Si(110) surface with its remaining dangling bonds terminated by H, reaction NH3(g) → NH2* + H* (dissociative adsorption) at two bonded surface atoms (bare Si and bare Si), 1.25 nm² surface cell; HSE06-D3(BJ)//r2SCAN+rVV10 with a ωB97M-V cluster correction (remark: r2SCAN+rVV10 missed its lab check on barriers); Ea from the adsorbed state: 1.28 eV; ETS − E(separated reactants): -0.32 eV; reverse barrier: 2.19 eV
a-Si3N4 surface bearing 4.3 NH2 groups and 4.3 NH groups per nm², reaction C6H4N3* + H2O → benzotriazole + OH* at a full inhibitor layer of benzotriazole (bound by benzotriazole + NH2* → C6H4N3* + NH3; 3.4 per nm²), 1.16 nm² supercell; rev-vdW-DF2//r2SCAN+rVV10 (remark: r2SCAN+rVV10 missed its lab check on layers' densities and losses; its edge-sharing tetrahedra may be unusually reactive; one patch of a glass that a learned potential made; the saddle covers only part of the step; the slab has a lower form; the top comes before the co-reactant splits); activation barrier relative to the adsorbed state: 1.71 eV; energy of the transition state with respect to the separated reactants: 1.13 eV